{"compound": "Ca3Ni6PtB2", "space_group": "R-3m", "method": "DFT-r2SCAN", "hyperbolic window width [eV]": 0.00, "mean imaginary part of the interband dielectric function from 800 to 2500 nm": 49}
{"compound": "orthorhombic Ag5In2", "space_group": "#66", "method": "DFT-r2SCAN", "hyperbolic window width [eV]": 0.00, "mean imaginary part of the interband dielectric function from 800 to 2500 nm": 37}
{"compound": "YAu6Ga", "space_group": "C2/m", "method": "DFT-r2SCAN", "hyperbolic window width [eV]": 0.00, "mean imaginary part of the interband dielectric function from 800 to 2500 nm": 51}
{"compound": "trigonal Hf4CNS2", "space_group": "#164", "method": "DFT-r2SCAN", "hyperbolic window width [eV]": 0.00, "mean imaginary part of the interband dielectric function from 800 to 2500 nm": 24}
{"compound": "tetragonal GeBSe4", "space_group": "#88", "method": "r2SCAN+rVV10", "hyperbolic window width [eV]": 0.77, "mean imaginary part of the interband dielectric function from 800 to 2500 nm": 0.89}
{"compound": "orthorhombic CaGeBi", "space_group": "#63", "method": "r2SCAN+rVV10", "hyperbolic window width [eV]": 0.00, "mean imaginary part of the interband dielectric function from 800 to 2500 nm": 43}
{"compound": "Mg4PtCu", "space_group": "I422", "method": "DFT-r2SCAN", "hyperbolic window width [eV]": 0.00, "mean imaginary part of the interband dielectric function from 800 to 2500 nm": 37}
{"compound": "AgAu2Sn2", "space_group": "Immm", "method": "DFT-r2SCAN", "hyperbolic window width [eV]": 0.00, "mean imaginary part of the interband dielectric function from 800 to 2500 nm": 47}
{"compound": "tetragonal In2Ga8Al", "space_group": "#123", "method": "DFT-r2SCAN", "hyperbolic window width [eV]": 0.00, "mean imaginary part of the interband dielectric function from 800 to 2500 nm": 90}
{"compound": "hexagonal MgAl11", "space_group": "#191", "method": "DFT-r2SCAN", "hyperbolic window width [eV]": 0.00, "mean imaginary part of the interband dielectric function from 800 to 2500 nm": 98}
{"compound": "VFeCo2", "space_group": "P4/mmm", "method": "DFT-r2SCAN", "hyperbolic window width [eV]": 0.00, "mean imaginary part of the interband dielectric function from 800 to 2500 nm": 31}
{"compound": "tetragonal Ca2Rh4AgSb3", "space_group": "#115", "method": "DFT-r2SCAN", "hyperbolic window width [eV]": 0.00, "mean imaginary part of the interband dielectric function from 800 to 2500 nm": 34}
{"compound": "hexagonal Hf4InGeC2", "space_group": "#187", "method": "DFT-r2SCAN", "hyperbolic window width [eV]": 0.00, "mean imaginary part of the interband dielectric function from 800 to 2500 nm": 27}
{"compound": "monoclinic Ni8Ga2Si", "space_group": "#12", "method": "DFT-r2SCAN", "hyperbolic window width [eV]": 0.00, "mean imaginary part of the interband dielectric function from 800 to 2500 nm": 41}
{"compound": "orthorhombic SrAgAuGa2", "space_group": "#44", "method": "DFT-r2SCAN", "hyperbolic window width [eV]": 0.00, "mean imaginary part of the interband dielectric function from 800 to 2500 nm": 26}
{"compound": "Cu5Zn6", "space_group": "Immm", "method": "DFT-r2SCAN", "hyperbolic window width [eV]": 0.00, "mean imaginary part of the interband dielectric function from 800 to 2500 nm": 34}
{"compound": "orthorhombic Na2Au2Zn", "space_group": "#71", "method": "DFT-r2SCAN", "hyperbolic window width [eV]": 0.65, "mean imaginary part of the interband dielectric function from 800 to 2500 nm": 18}
{"compound": "trigonal Ba3Sr2In4", "space_group": "#164", "method": "DFT-r2SCAN", "hyperbolic window width [eV]": 0.00, "mean imaginary part of the interband dielectric function from 800 to 2500 nm": 31}
{"compound": "hexagonal SrPd2Ga3", "space_group": "#191", "method": "DFT-r2SCAN", "hyperbolic window width [eV]": 0.00, "mean imaginary part of the interband dielectric function from 800 to 2500 nm": 32}
{"compound": "tetragonal Ba2NiBiN", "space_group": "#123", "method": "r2SCAN+rVV10", "hyperbolic window width [eV]": 1.67, "mean imaginary part of the interband dielectric function from 800 to 2500 nm": 3.3}
{"compound": "hexagonal Nd7Pt3", "space_group": "#186", "method": "DFT-r2SCAN", "hyperbolic window width [eV]": 0.00, "mean imaginary part of the interband dielectric function from 800 to 2500 nm": 48}
{"compound": "tetragonal Sr2Cu4ZnSi3", "space_group": "#115", "method": "DFT-r2SCAN", "hyperbolic window width [eV]": 0.00, "mean imaginary part of the interband dielectric function from 800 to 2500 nm": 28}
{"compound": "CaHfPt", "space_group": "P4/nmm", "method": "DFT-r2SCAN", "hyperbolic window width [eV]": 0.00, "mean imaginary part of the interband dielectric function from 800 to 2500 nm": 15}
{"compound": "Ca3Pt2", "space_group": "R-3", "method": "DFT-r2SCAN", "hyperbolic window width [eV]": 0.00, "mean imaginary part of the interband dielectric function from 800 to 2500 nm": 30}